| Crystal | Space group | Case | Method | Average volume per atom [A^3/atom] |
|---|---|---|---|---|
| orthorhombic TaNi₃AlGa | No. 47 | - | DFT (r2SCAN) | 13 |
| VNb5Sn2 | P-4m2 | +1.6% biaxial strain in the (100) plane | DFT-PBEsol | 18 |
| Ni2AuIn | F-43m | - | DFT-PBEsol | 14 |
| tetragonal Ta₄CrFe₃ | No. 123 | - | DFT-PBEsol | 14 |
| SrAlGeH | P3m1 | +1% biaxial strain in the (10-10) plane | MS2 | 20 |
| orthorhombic Sc₂NbSbO₈ | No. 65 | - | DFT (r2SCAN) | 12 |
| orthorhombic NbAu₅ | No. 65 | - | r²SCAN+SOC | 17 |
| tetragonal HfRhNiZn | No. 119 | - | DFT-PBEsol | 14 |
| tetragonal ZrNbSi₂Bi₂ | No. 99 | - | DFT (r2SCAN) | 21 |
| cubic LaHg₂Zn | No. 225 | - | DFT (r2SCAN) | 24 |
| PtZr3S6Se2 | R-3m | - | DFT (r2SCAN) | 23 |
| C2H12Ga2N2 | P21/c | at 8 GPa | HSE06+D3(BJ) | 7 |